DFT results

We ran GGA-PBEsol on MgSn₂P₂ [R3̄m] and found that its density of states within about 0.2 eV of the Fermi level is 0.271 states/eV per atom, its shear modulus (Hill average) is 31.18 GPa, its Young's modulus (Hill average) is 79.46 GPa, its elastic constant C11 is 107.5 GPa, its elastic constant C12 is 44.85 GPa and its elastic constant C13 is 37.72 GPa.